Calculated properties

Ge2Bi2S2Te3 in R3m
functional: OFR2
CBM effective mass: 0.24 m0

RbPbIBr2 in Cmc21
functional: DFT (r2SCAN)
CBM effective mass: 0.53 m0

In4SiS4 in Cc, under uniaxial strain of +2% in the [010] direction, other dimensions fixed
functional: DFT (PBEsol)
remark: doubtful
CBM effective mass: 0.26 m0

SrPb4Se4S in Immm
functional: DFT (r2SCAN)
remark: doubtful
CBM effective mass: 0.22 m0

RbPaF6 (rubidium protactinium fluoride) in Cmme
functional: DFT (LDA)
remark: doubtful
CBM effective mass: 7.48 m0

SrPb3Po4 in Pm-3m
functional: DFT (r2SCAN)
CBM effective mass: 0.10 m0

Sb4SSe3Te2 in R3m, (0001) in-plane biaxial strain of -3%
functional: rev-vdW-DF2
remark: doubtful: the gap is so narrow that the bands may be inverted
CBM effective mass: 0.16 m0

NaTaO3 (sodium tantalum oxide) in Fd-3m
functional: DFT (PBEsol)
CBM effective mass: 0.57 m0

NaGaGeO4 in I-4
functional: PBEsol+D3
CBM effective mass: 0.40 m0

SbCl5 in P63/mmc
functional: HSE06+D3
CBM effective mass: 0.54 m0

C5Cl3MnO5Sn in P21/c
functional: DFT (r2SCAN)
CBM effective mass: 1.90 m0

Si6H12N3OP in R3m
functional: r²SCAN+rVV10
CBM effective mass: 0.71 m0